Calculated properties

Calculations on an added F atom (bonded to 1 Si at 1.57 Å; 4.8 Å into the amorphous SiO2 from the interface) at a Si dangling bond (backed by three O) with added F (charge 0; 4.6 Å into the amorphous SiO2 from the interface) in a stack of Si(110)–SiO2 interface with PBEsol ΔSCF on HSE06 geometries (remark: atoms' shifts narrowly missed their lab check; one small model of the interface) yield a F 1s BE (vs. Si VBM, calibrated to one measured peak) of 686.53 eV. Calculations on Si–O bond cleavage in the low-k organosilicate cluster model Si(OSiH3)2(CH3)–OSiH3 by HF2⁻ with NH4⁺ in aqueous solution (associative reaction path, 1 M etchant as a preformed complex, 3 added explicit waters) with ωB97M-V/C-PCM//B3LYP-D4 (remark: this method missed its lab check) yield a Gibbs free energy of the intermediate (adduct) relative to the separated reactants at 25 °C of 63.4 kJ mol⁻¹. Calculations on carbon interstitial migration in cubic BAs (space group F-43m) (path: the lowest for long-range travel, charge 0) with GGA-PBEsol (remark: a change of spin could lower the barrier; not checked against measurements) yield an E_mig of 1.11 eV, a volume of migration, defined as +∂Em/∂p of 0.8 Å3, a lowest slope of migration energy vs. tensile biaxial strain in the (001) plane among hop orientations of -51 meV/%, a biaxial strain sensitivity of the activation energy for migration, (001) plane, tension positive, signed maximum over orientations of 69 meV/%, a (∂Em/∂ε)_min over orientations, uniaxial stress along [110], tension positive of -97 meV/% and a (∂Em/∂ε)_max over orientations, uniaxial stress along [110], tension positive of 61 meV/%. Calculations on Al(CH3)2Cl adsorbed on the Al-terminated RuAl(100) surface pre-covered by 5.6 Cl nm⁻² (A = 1.07 nm²) with rev-vdW-DF2 (remark: the search may have missed a lower arrangement of the layer) yield a shortest bond between an Al atom of the adsorbate and an Al atom of the surface of 2.50 Å, a shortest Al-Ru distance (adsorbate Al, surface Ru) of 2.64 Å, a shortest C-Al distance (adsorbate C, surface Al) of 2.19 Å, a shortest Cl-Al distance (adsorbate Cl, surface Al) of 2.47 Å, a maximum Al–C bond distance in the adsorbate of 2.09 Å and a d_Al–Cl of the adsorbed species of 2.24 Å. Calculations on an F atom (in F5W; bonded to W) of the adsorbed product of the step WF6 → WF5* + F* on bare Co(0001) (coverage 1.19 per nm²) with r²SCAN+rVV10 (remark: the product may have lower forms) yield a F-W bond distance of 1.85 Å and a height z (z = 0 at the top heavy atom of the adsorbate-free surface) of 3.4 Å. With RPBE on r²SCAN geometries, we obtain for Zn dissolved in NiSi2 (space group Fm-3m) (chemical potentials bounded by the elemental phases or spontaneous vacancy formation, competing compounds not considered) (remark: not checked against measurements) an activation energy for interstitial diffusion at equilibrium under Ni-rich conditions, referenced to the most stable site of 4.98 eV and an activation energy for interstitial diffusion at equilibrium under Si-rich conditions, referenced to the most stable site of 4.51 eV. Calculations on MoO2Cl2* → MoOCl2* + O* on Si-terminated Mo3Si(110) with 8.9 Si/nm² preadsorbed (A = 1.35 nm²) with rev-vdW-DF2 (remark: this method missed its lab check on clean surfaces' barriers) yield an apparent activation energy relative to the gas-phase reactant of -2.11 eV and a difference in gas-referenced transition-state energy between the covered and clean surfaces (covered − clean) of 0.14 eV. With r²SCAN+rVV10, we obtain for antipolar orthorhombic (Pbca) HfO2 with La on 6.25% of the cation sites and compensating vacancies on 1.56% of the O sites (clamped to the polar phase's (001) plane at +2% biaxial strain, in its own lowest orientation, one quasi-random Hf30La2O63 cell) a V per cation of 34.17 Å3 and an in-plane film stress, averaged over the two in-plane directions (tensile > 0) of 6.6 GPa. Calculations on N on As's site next to a vacancy of Ga in zinc-blende GaAs (space group F-43m) (in its lowest form at each charge) with HSE yield a shift of the defect formation energy on -1.5% hydrostatic volume change, q = -2, Fermi level pinned at the valence band maximum of -224 meV, a shift of the defect formation energy on +1.5% hydrostatic volume change, q = -2, Fermi level pinned at the valence band maximum of 196 meV, an E_f(ε) − E_f(0) for charge state q = -2 with EF at the VBM, biaxial strain ε = +2% in the (001) plane, most favorable orientation of -49 meV, a strain-induced shift in formation energy for the lowest-energy defect orientation, uniaxial stress along [110], -1% strain, q = -2, EF = E_VBM of -267 meV and a strain-induced shift in formation energy for the lowest-energy defect orientation, uniaxial stress along [110], +1% strain, q = -2, EF = E_VBM of -38 meV. Calculations on P on Si's site near the interface of SiO2 on the polar faces of 4H-SiC (1.4 Å into the 4H-SiC from interface 2, the C face, (000-1), of 4H-SiC against SiO2, at a site bonded to 4 C) with HISS (remark: one site in one model; one charge is only metastable; the same calculation in HSE06 missed its lab check) yield a thermodynamic charge-state transition energy (+1/-1) measured from the valence band top of 4H-SiC of 4.38 eV. With r²SCAN with a full core hole, we obtain for the mean spectrum of 8 random O atoms in amorphous form of Ga2O3 (non-defective cell, melt-quench realization 7, spectrum broadened by 1 eV, photon energies calibrated using the experimental ZnO peak) (remark: such values missed their lab check; a learned potential made the glass) an O K-edge absorption threshold (taken at a cross-section of 0.25 Mb) of 532.57 eV, an absorption-weighted mean photon energy ⟨E⟩ at the O K edge from 528 to 548 eV of 538.91 eV, an O K-edge XAS peak position (1st of 2 peaks) of 534.6 eV and an energy position of oxygen K-edge XANES peak 2 of 2 of 538.7 eV. Calculations on the removal of one surface atom as CCl(g) on initially bare diamond(100), with symmetric dimers (2×1), after adsorbing 7.9 HCl per nm² (cell area 1.01 nm²) with r²SCAN+rVV10 (remark: not checked against measurements; an upper bound; r2SCAN+rVV10's magnetism here may be an artefact) yield a ΔE_rem (minimum over sites found, any ligands supplied by the surface) of 9.16 eV. Calculations on clean NiO(100) with adsorbed CF2 (molecular adsorbate, areal density 0.73 nm⁻²) with r²SCAN+rVV10 (remark: no Hubbard U) yield a slab deformation energy of 0.77 eV, a ΔE_def of the adsorbate of 0.36 eV, an interaction energy of the deformed adsorbate and surface of -2.97 eV, a nonlocal dispersion component of E_ads of -0.22 eV, a change in zero-point vibrational energy on adsorption of 0.09 eV and a highest-frequency harmonic mode of the adsorbate of 1015 cm^-1. Calculations on the N_O–Cu_i center in monoclinic HfO2 (charge -1, spin 1/2, on the O site with 4 Hf at a mean 2.20 Å, about C1 symmetry, nucleus: N with 1 Cu at 2.11 Å and 4 Hf at 2.14 to 2.22 Å, part of the defect, 2.11 Å from the atom with the most spin) with DD-PBE0 on HSE06 geometries (remark: this charge is never the stable one) yield an isotropic part of the nitrogen-14 hyperfine tensor of 0.55 MHz, a ¹⁴N anisotropic hyperfine constant b (A∥ = a + 2b) of 0.56 MHz, an e²Qq/h (¹⁴N) of 1.16 MHz and a local spin population from Voronoi analysis of 0.011 electrons. With r²SCAN+rVV10, we obtain for Fe_2 on clean Ge(100)-p(2×2) with buckled dimers (lowest-energy motif found, surface reactions not excluded) (remark: an atom lies within the surface; it reacts with the surface, and a lower structure may well be missing) a min. d(Fe–Fe), intracluster of 2.43 Å, a nearest-neighbor distance to a surface Ge atom of 2.51 Å, a Bader charge transfer from the cluster to the support (positive when the cluster loses electrons) of 0.88 e, a cluster-projected net spin moment, Hirshfeld scheme of 6.1 Bohr magnetons and a cluster–substrate binding energy excluding the relaxation of the detached cluster (positive = bound) of 5.91 eV. Calculations on a Ga atom (bonded to 4 O; 2.76 Å from the defect) at an O vacancy holding one H (charge -1; as H on metal; the missing O was bonded to 1 In and 2 Ga; nearest metals In at 1.9 Å, Ga at 2.0 Å, Ga at 2.8 Å, Ga at 3.5 Å and Ga at 3.6 Å) in non-crystalline In-Ga oxide of metal composition In:Ga = 1:5 with r²SCAN (remark: not checked against measurements; a learned potential made the glass; it may ionize in a larger cell; metals trap two of the electrons, and in HSE06 such forms are almost never as stable as charge +1; without the cell's charged background, about 0.2 eV higher per unit of positive charge; with the core hole its sign may differ) yield an initial-state Ga 1s core-level binding energy shift relative to the Ga average in the defect-free film of 0.00 eV and a Ga 1s binding energy shift in the initial-state approximation, relative to the same atom without the defect of 0.33 eV. Calculations on the Co(acac)2/SiH4/H2 thermal ALD process for CoSi2 on CoSi2(110) with mixed Co/Si termination (doses: 10 Pa for 2 s then 100 Pa for 10 s then 100 Pa for 10 s, with 5 s purges, acac: acetylacetonate) with a mean-field microkinetic model on rev-vdW-DF2 (worse than guessing on published processes) (remark: this model missed its lab check; the model has no sink for the precursor's carbon, so any that stays limits growth; saturation is unsure, as dense layers rebuild the surface; no growth of CoSi2, with solid SiO2 favoured; that may be false, as this functional puts deposition too far uphill; not yet steady) yield a net per-cycle Co growth at 100 °C of 0.00 atoms/nm², a net per-cycle Si growth at 100 °C of 0.00 atoms/nm², a net per-cycle Co growth at 300 °C of 0.00 atoms/nm² and a net per-cycle Si growth at 300 °C of 0.0089 atoms/nm². Calculations on a surface In atom (bonded to 5 O; 1.5 Å below the adsorbate-free surface's top heavy atom) beside the adsorbed product of the step O-GaEt2* + H2O → O-GaEt(OH)* + C2H6 (earlier: GaEt3 binds at O-H and loses Et as C2H6) on In2O3(111) (bixbyite, hydroxylated, bridging OH: 3.4 nm⁻²) (surface concentration Γ = 0.56 nm⁻²) with PBEsol ΔSCF on r²SCAN+rVV10 geometries (remark: its lab check passed, but had no case like this; the product may have lower forms) yield an In 3d5/2 binding energy shift relative to the substrate peak of 0.49 eV. Calculations on a single Ta adatom at an A step (with a square microfacet) of Zr(0001) with r²SCAN+rVV10 (remark: this method missed its lab check on barriers; the adatom is metastable, as it's lower once it enters or rearranges the surface; it may sink or react before it hops; the slab's magnetism may be an artefact) yield a migration barrier along the step bottom, by hopping of 0.498 eV. Calculations on the recoil ejection of H from the surface of Si(100)-(2×1), with one H on each dimer atom (kick 50° from the outward normal at a random open azimuth to the H atom, which has 1 H-Si bond to the surface and is outermost, 1.18 nm² cell at 0 K, one trajectory after a recoil of 4.711 eV) with r²SCAN molecular dynamics yield a displacement of H along the outward surface normal after 3.23 fs of 0.54 Å, a displacement of H along the outward surface normal after 8.68 fs of 1.01 Å, a displacement of H along the outward surface normal after 17.24 fs of 1.50 Å, a displacement of H along the outward surface normal after 28.52 fs of 2.01 Å, a displacement of H along the outward surface normal after 41.24 fs of 2.50 Å and a displacement of H along the outward surface normal after 55.23 fs of 3.00 Å. With PBEsol on r²SCAN geometries, we obtain for Cr_Ta in Ta4N5 (space group I4/m) (remark: not checked against measurements) a Cr impurity formation energy, referenced to bulk Cr and bulk Ta of 2.08 eV. Calculations on As on Ge's site next to N on O's site in rutile GeO2 (space group P42/mnm) (in its lowest form at each charge) with r²SCAN (remark: the supercell may bias an open shell's anisotropy; not checked against measurements) yield a linear strain dependence of the formation energy under in-plane biaxial tension on (001), defect charge +1, Fermi level pinned at the valence band edge of -24 meV/% and a strain coefficient of the formation energy for uniaxial stress along [100], tension positive, charge state q = +1, EF = VBM of -6 meV/%. Calculations on rock salt AlN with Be on 16.7% of the cation sites and Ti on 16.7% of the cation sites (stress-free, one quasi-random Al32Be8Ti8N48 cell) with r²SCAN (remark: the same calculation in r2SCAN+rVV10 missed its lab check) yield a total energy relative to the wurtzite structure of 261.0 meV per formula unit. With r²SCAN ΔSCF on r²SCAN+rVV10 geometries, we obtain for an I atom (in HfI2; bonded to Hf, and to Ni of the surface; one of 2 alike) of reacted HfI4 (split into HfI2 (on Ni and Si), I (on Ni) and I (on Si)) on pristine (010) facet of Pnma NiSi (smallest lattice constant b) (surface concentration Γ = 0.89 nm⁻²) (remark: its lab check passed, but had no case like this; the thin slab distorts; the surface is metastable, as it has a lower form; other products may be lower) an I 3d5/2 BE (vs. EF, one-point calibration to experiment) of 619.30 eV. Calculations on Ni_Pt in PtAl2 (space group Fm-3m) with PBEsol on r²SCAN geometries (remark: not checked against measurements) yield a Ni impurity formation energy, referenced to bulk Ni and bulk Pt of 1.37 eV. Calculations on the Hf_Y–H_i center in cubic Y2O3 (lowest-energy configuration for each charge state) with DD-r²SCAN (remark: not checked against measurements) yield a relaxation volume of the defect with charge 0 of -5.0 Å3, a (dE_f/dε_∥)_min over orientations, (001) biaxial strain, tension positive, q = 0 of 40 meV/%, a biaxial strain coefficient of the defect formation energy ((001) plane, tensile positive), highest value over all orientations, charge state 0 of 56 meV/%, a lowest slope of formation energy vs. tensile strain among defect orientations, uniaxial stress along [110], charge 0 of -1 meV/% and a rate of change of the formation energy with uniaxial-stress tensile strain along [110], q = 0, highest value over orientations of 42 meV/%. With HSE, we obtain for near-interface N_O in an a-HfO2/a-InGaZn4O7 stack (site in the amorphous HfO2 film, 0.7 Å off interface 2, CN = 3 (Hf)) (remark: one site in one model; a metastable level; includes a wider rearrangement of the stack; not converged with the cell's size; its depth differs with its charge; this method missed its lab check; includes rebonding) an ε_vert(+2→+3) − E_VBM(a-InGaZn4O7) of 0.37 eV, a lattice relaxation energy following the vertical +2 → +3 transition of 1.79 eV and a mass-weighted distortion ΔQ (+3/+2) of 46.9 amu^½ Å. Calculations on the etch step F2(g) → F (on a further Ge and a further Si) + F (on the site's own Si), with the surface's Ge-Si parted (the first reaction of F2 near the Si-Ge dimer bond of (*GeH)(*Si)2SiH) on Si0.5Ge0.5(100)-(2×1), with one H on each dimer atom (at a site with one Si that starts bonded to H at 1.49, Si at 2.35, Si at 2.36 and Ge at 2.46 Å, 1.22 nm² cell) with r²SCAN+rVV10 (remark: not checked against measurements; one random arrangement of the alloy) yield a reaction energy from separated reactants to product of -5.92 eV. Calculations on the gas-phase reaction Mo(CO)5(NCMe) → Mo(CO)5 + MeCN (NCMe: acetonitrile) with a collision-limit estimate on CCSD(T)//PBE0-D3(BJ) (remark: not checked against measurements) yield an upper-bound log10 k(p→∞) at 200 °C, with k in s⁻¹ of 3.7, an upper-bound log10 k(p→∞) at 300 °C, with k in s⁻¹ of 6.2 and an upper-bound log10 k(p→∞) at 400 °C, with k in s⁻¹ of 7.9. With r²SCAN+rVV10, we obtain for the reaction Al* + 3 F* + 3 HI(g) → Al vacancy + AlI3(g) + 3 HF(g) at a top Al atom (originally bonded to 6 F) on α-AlF3(01-12) at its sixfold-coordinated site (cell area 1.92 nm²) (remark: this method missed its lab check on which materials etch) a total reaction energy per atom removed of 6.72 eV. Calculations on the Al_Zr–Y_Hf center in HfZrO4 (space group Pc) (polar orthorhombic phase, Hf and Zr in alternate (001) planes, charge -1, spin 1/2, about C1 symmetry, nucleus: Zr with 7 O at 2.02 to 2.40 Å, 2.4 Å from the atom with the most spin) with PBEsol on HSE06 geometries (remark: this charge is never the stable one) yield a CQ(⁹¹Zr) of -31.8 MHz and a local spin population from Voronoi analysis of -0.009 electrons. Calculations on the Y_Hf–V_O center in HfSiO4 (space group I41/amd) (lowest-energy configuration for each charge state) with DD-r²SCAN (remark: the pair may not be bound; the supercell may bias an open shell's anisotropy; not checked against measurements) yield a lowest principal value of the defect elastic dipole, q = -2, Fermi energy at the valence-band maximum (expansion positive) of 5.3 eV, a P2 (principal elastic dipole components ordered P1 ≤ P2 ≤ P3, positive = expansive), q = -2, EF = E_VBM of 13.1 eV and a most positive principal value of the elastic dipole tensor for charge state -2, Fermi level pinned at the VBM (positive for an expansive defect) of 16.7 eV.